First-principles data

When the (11-20) face of ordered In<sub>0.2</sub>Al<sub>0.8</sub>As<sub>0.2</sub>Sb<sub>0.8</sub> (space group R3m) (8.7 Å thick film) is calculated with LDA (remark: doubtful: it includes the strain energy of another functional's geometry), the surface energy is 0.63 J/m². When the (110) surface of Pb3S2Br2 (space group C2/m) (8.0 Å film) is calculated with LDA, the calculated band gap is 2.05 eV. We ran r²SCAN+SOC on N<sub>i</sub><sup>×</sup> in ZrBi (space group P2<sub>1</sub>3) (32 atoms/cell) and found that its density of states within about 0.4 eV of the Fermi level is 0.458 states/eV per atom. When FrCsMn<sub>2</sub>Br<sub>6</sub> (space group P-6m2) is calculated with HSE (remark: not the ground state), the calculated band gap is 3.56 eV. When Au<sub>Pt</sub> in PtNiGe<sub>2</sub> (space group P2<sub>1</sub>/m) (x_Au = 25%) is calculated with HISS, the density of states within about 0.4 eV of the Fermi level is 0.246 states/eV per atom. When the (100) surface of Pd2Au8Al (space group C2/m) (6.9 Å film) is calculated with HSE (remark: doubtful: it includes the strain energy of another functional's geometry), the surface energy is 1.20 J/m². We ran HISS on the (110) face of Ti<sub>2</sub>TaBi (space group P4/mmm) (4.9 Å thick film) (remark: doubtful: it includes the strain energy of another functional's geometry) and found that its surface energy is 1.39 J/m². When the (110) face of Cs<sub>2</sub>NaTiF<sub>6</sub> (space group Fm-3m) (9.3 Å thick film) is calculated with HSE, the ionization potential is 4.15 eV.